First-principles data

- cubic LaRhB (#198): r²SCAN magnetic moment per atom 0.0 μB/atom
- hexagonal Ti<sub>4</sub>Cr<sub>2</sub>AlC<sub>5</sub> (#194): GGA-PBEsol formation energy per atom -0.7 eV atom⁻¹